With r2SCAN+U, we obtain for tetragonal Ga1 Mo1 O4 (I4₁md, tetragonal) a G-modulus of 105 GPa and an elastic modulus (E) of 271 GPa.
With r2SCAN+rVV10, we obtain for B1 MgTe a G-modulus of 35 GPa and an elastic modulus (E) of 86 GPa.
Calculations on tetragonal Ni3 Sn1 (I4/mmm, tetragonal) with r2SCAN yield a G-modulus of 68 GPa and an elastic modulus (E) of 181 GPa.
With r2SCAN+rVV10, we obtain for monoclinic Ba3 Bi4 Cs2 (P2₁/c, monoclinic) a G-modulus of 14 GPa and an elastic modulus (E) of 34 GPa.
With r2SCAN, we obtain for orthorhombic Nb2 Si1 Sn2 Zr3 (Fmm2, orthorhombic) a G-modulus of 70 GPa and an elastic modulus (E) of 180 GPa.
Calculations on tetragonal Cs1 Fe1 Te2 (I4̄m2, tetragonal) with r2SCAN+rVV10 yield a G-modulus of 16 GPa and an elastic modulus (E) of 39 GPa.
Calculations on tetragonal Ca2 Cu2 Fe2 O9 Sr2 (P4/mmm, tetragonal) with r2SCAN+U yield a G-modulus of 62 GPa and an elastic modulus (E) of 162 GPa.
With r2SCAN, we obtain for Ba6Ni3O10 (Immm) a G-modulus of 44 GPa and an elastic modulus (E) of 115 GPa.
Calculations on monoclinic Sc2 Te4 V1 (Cm, monoclinic) with r2SCAN+rVV10 yield a G-modulus of 31 GPa and an elastic modulus (E) of 78 GPa.
Calculations on triclinic B3 O6 Y1 (P1, triclinic) with r2SCAN+rVV10 yield a G-modulus of 33 GPa and an elastic modulus (E) of 85 GPa.
Calculations on hexagonal P1 V1 Zr1 (P6̄2m, hexagonal) with r2SCAN yield a G-modulus of 116 GPa and an elastic modulus (E) of 284 GPa.
With r2SCAN, we obtain for alpha-AlAsO₄ a G-modulus of 27 GPa and an elastic modulus (E) of 65 GPa.